r²SCAN+D3(BJ) gives Na₆H₂Cl₃F in Cm, no. 8 (remark: doubtful: it includes the strain energy of another functional's geometry) a ΔE_mix vs. P-3m1 Na₃HF₂ and P-3m1 Na₃HCl₂ of 33.58 meV atom⁻¹.